A neutral vacancy on the N sublattice in Ce2N2Se [No. 164] (at the N-rich extreme) was studied in r2SCAN meta-GGA, where its formation energy of the unrelaxed defect equals 2.94 eV.
Within r2SCAN meta-GGA, a neutral vacancy on the O sublattice in PdIrTeO6 [No. 163] (at the O-rich extreme) is found to have a formation energy of the unrelaxed defect of 3.05 eV and a ΔM_net of 0.0 Bohr magnetons.
Within r2SCAN meta-GGA, a neutral vacancy on the Sb sublattice in Sc2SbS [No. 62] (at the Sb-rich extreme) is found to have a formation energy of the unrelaxed defect of 3.97 eV and a ΔM_net of 0.0 Bohr magnetons.
A neutral vacancy on the Nd sublattice in skutterudite NdOs4Sb12 (at the Nd-rich extreme) was studied in r2SCAN meta-GGA, where its formation energy of the unrelaxed defect equals 4.19 eV and its net magnetic moment change without the 4f contribution equals 0.0 Bohr magnetons.
A neutral Ga vacancy in InGa3O6 [P-1] (site 2i at 0.11 0.17 0.71, Ga-rich) was studied in r2SCAN meta-GGA, where its formation energy of the unrelaxed defect equals 10.23 eV and its ΔM_net equals 1 Bohr magnetons.
A neutral vacancy on the U sublattice in CoUS3 [No. 62] (at the U-rich extreme) was studied in r2SCAN meta-GGA, where its formation energy of the unrelaxed defect equals 7.27 eV and its ΔM_net equals -6 Bohr magnetons.
Within r2SCAN meta-GGA, a neutral vacancy on the Mo sublattice in Mo2SbS2 [No. 11] (Wyckoff 2e, x = 0.34, y = 0.25, z = 0.52, molybdenum-rich growth conditions) is found to have a formation energy of the unrelaxed defect of 2.60 eV and a ΔM_net of 0.0 Bohr magnetons.
A neutral vacancy on the Ga sublattice in corundum-type gallia (at the Ga-rich extreme) was studied in r2SCAN meta-GGA, where its formation energy of the unrelaxed defect equals 10.96 eV and its ΔM_net equals 1 Bohr magnetons.
A neutral Ag vacancy in Rb2AgTaS4 [Fddd] (Ag-rich) was studied in r2SCAN+rVV10, where its formation energy of the unrelaxed defect equals 1.73 eV.
A neutral S vacancy in NiRh2S4 [Fd-3m] (S-rich) was studied in r2SCAN meta-GGA, where its formation energy of the unrelaxed defect equals 2.74 eV and its ΔM_net equals 0.9 Bohr magnetons.
Within r2SCAN meta-GGA, a neutral vacancy on the Rh sublattice in cubic Laves phase YRh2 (at the Rh-rich extreme) is found to have a formation energy of the unrelaxed defect of 2.48 eV and a ΔM_net of 0.0 Bohr magnetons.
Within r2SCAN meta-GGA, a neutral vacancy on the Sr sublattice in strontium oxyorthosilicate [No. 130] (8f (0.06, 0.94, 0.25), under strontium-rich growth conditions) is found to have a formation energy of the unrelaxed defect of 9.41 eV.
A neutral Gd vacancy in Gd3AlC [Pm-3m] (Gd-rich) was studied in r2SCAN meta-GGA, where its formation energy of the unrelaxed defect equals 4.52 eV and its ΔM_net equals 8.1 Bohr magnetons.
A neutral vacancy on the S sublattice in orthorhombic silicon(IV) sulfide (at the S-rich extreme) was studied in r2SCAN+rVV10, where its formation energy of the unrelaxed defect equals 3.43 eV and its ΔM_net equals 0.0 Bohr magnetons.
Within r2SCAN+rVV10, a neutral Te vacancy in C4H20MnN4Te2 [C2/c] (Te-rich) is found to have a formation energy of the unrelaxed defect of 1.42 eV and a ΔM_net of 0.0 Bohr magnetons.
A neutral vacancy on the Tm sublattice in NaCl-type thulium monoarsenide (at the Tm-rich extreme) was studied in r2SCAN meta-GGA, where its formation energy of the unrelaxed defect equals 6.75 eV.